crystal & space group & case & theory & remark & result \\
\hline
WP2 & Cmc21 & (010) surface, 5.6 Å film & PBE & - & work function 5.01 eV \\
ordered Pt$_{2}$Si$_{0.5}$Ge$_{0.5}$ & No. 65 & neutral platinum-on-silicon antisite (Pt$_\text{Si}$), 24 atoms per supercell, pure elements as reference & PET-OMat-S (machine-learned potential) & - & E$_{f}$ 2.77 eV \\
GeSi$_{2}$N$_{4}$ & No. 11 & neutral nitrogen vacancy defect (Vac$_\text{N}$) (site 3 of 4), 28 atoms per supercell, pure elements as reference & PBE & doubtful: it includes the strain energy of another functional's geometry & E$_{f}$ 4.29 eV \\
Si$_{3}$CGe$_{2}$ & No. 156 & - & LDA & - & DOS within ~0.2 eV of E$_{F}$ 0.139 states/eV per atom \\